First-principles data

hydroxylated (101) face of α-cristobalite SiO<sub>2</sub> with 4.9 OH nm⁻² present as single silanols, band of the O-H stretch of weakly hydrogen-bonded OH bonded to Si (the higher in wavenumber of 2 such; 2 modes per cell) at the reacting site after the step Sn-O-H* + HfCl4 → Sn-O-HfCl3* + HCl (earlier: SnCl4 binds at O-H and loses Cl as HCl, then H2O replaces the grafted group's Cl with OH, releasing HCl (three times)), A<sub>cell</sub> = 1.6 nm²; GGA-PBEsol (remark: not checked against measurements; the product may have lower forms); per-cell infrared absorption intensity for light polarized normal to the surface 19 km/mol